Q: What does ωB97M-V//r2SCAN+rVV10 give for the reaction Ru(tmm)(CO)3 → Ru(tmm)(CO)2* + CO (Ru(tmm)(CO)3 = tricarbonyl(trimethylenemethane)ruthenium) at a full inhibitor layer of trimethoxy(propyl)silane (bound by Si(nPr)(OMe)3 + H* → SiC5H13O2* + CH4O; 2.3 per nm²) on hydroxylated m-ZrO2(-111) with 4.5 bridging OH/nm² (1.33 nm² periodic slab model) (remark: not checked against measurements; from a constrained structure, not a true saddle)?
A: The transition-state energy (relative to the separated reactants) is 4.97 eV, the activation barrier (from the adsorbed state) is 5.52 eV and the shift of the transition-state energy by the inhibitor (inhibited less uninhibited surface, each at its best site) is 4.28 eV.

Q: What does rev-vdW-DF2//r2SCAN+rVV10 give for the removal of one surface atom as H2O(g) on rearranged bare β-Ga2O3(010) after HF adsorption to a coverage of 10.2 nm⁻² (in-plane supercell area: 1.37 nm2) (remark: not checked against measurements; a rebuilt layer, which a real surface needn't reach; an upper bound)?
A: The removal energy (at the easiest site found, with any ligands taken from the surface) is 1.34 eV.

Task: estimate the DD-r2SCAN result for S_{Si} in 4H-SiC (Si_k site, net magnetic moment 1 μB when the charge is -1 and 0 μB when it is -2) (remark: such barriers missed their lab check, and real ones can be far lower).
Answer: classical capture barrier from the configuration-coordinate curves (electron capture at charge -1) 0.01 eV and Marcus capture barrier (electron capture at charge -1) 0.01 eV

Q: What does harmonic transition-state theory on optB88-vdW//rev-vdW-DF2 give for the reaction W(C2H5)F3* → W(C2H5)F2* + F* on W(110) (remark: the same calculation in rev-vdW-DF2 missed its lab check on barriers)?
A: The log10 of the forward rate constant in s⁻¹ (200 °C) is 5.6, the log10 of the forward rate constant in s⁻¹ (300 °C) is 6.9, the log10 of the forward rate constant in s⁻¹ (400 °C) is 7.9 and the log10 of the backward rate constant in s⁻¹ (300 °C, per site at unit coverages) is 5.1.